Calculated properties

- Y2Zr5O13 in P1: r²SCAN V/N 12.0 Å^3/atom